First-principles data

h-BN-like Al0.75Sc0.25N with 6.25% Zr and 2.08% compensating vacancies on the cation sublattice, constrained to be planar, clamped to the wurtzite phase's (0001) plane at -2% biaxial strain, one quasi-random Al32Sc12Zr3N48 cell
functional: LDA
remark: not checked against measurements
total energy relative to the wurtzite-structure film: 275.9 meV per formula unit

Ca-Hf co-doped h-BN-like AlN (16.7% Ca, 16.7% Hf of cation sites), constrained to be planar, clamped to the wurtzite phase's (0001) plane at -1% biaxial strain, one quasi-random Al32Ca8Hf8N48 cell
functional: LDA
remark: not checked against measurements
total energy relative to the wurtzite-structure film: 330.8 meV per formula unit

Ca-Zr co-doped h-BN-like AlN (16.7% Ca, 16.7% Zr of cation sites), constrained to be planar, clamped to the wurtzite phase's (0001) plane at -2% biaxial strain, one quasi-random Al32Ca8Zr8N48 cell
functional: PBEsol
remark: not checked against measurements
total energy relative to the wurtzite-structure film: 384.2 meV per formula unit